r2SCAN on HSE06 geometries gives Sn on Hf's site in monoclinic HfO2 (space group P21/c) (charge -1, spin 1/2, about C1 symmetry, nucleus: O with 3 Hf at 2.11 to 2.20 Å and 1 Sn at 2.37 Å, 2.37 Å from the atom with the most spin) (remark: this charge is never the stable one; in a test radical the isotropic part was over 25% off the all-electron value) a ¹⁷O Fermi contact term of -51.6 MHz and an anisotropic part b of the ¹⁷O hyperfine interaction (A∥ = a$_{iso}$ + 2b) of -7.12 MHz.

DD-PBE0 on HSE06 geometries gives the C$_{\mathrm{Si}}$-N$_{\mathrm{O}}$ complex in alpha-quartz silica (space group P3$_{2}$21, no. 154) (charge 0, spin 1/2, about C1 symmetry, nucleus: O with 1 C at 1.39 Å and 1 Si at 1.64 Å, 2.29 Å from the atom with the most spin) a ¹⁷O Fermi contact term of -4.40 MHz, an anisotropic part b of the ¹⁷O hyperfine interaction (A∥ = a$_{iso}$ + 2b) of -5.73 MHz, a ¹⁷O quadrupole coupling constant of -10.5 MHz and a spin density integrated over the atom's Voronoi cell of 0.027 electrons.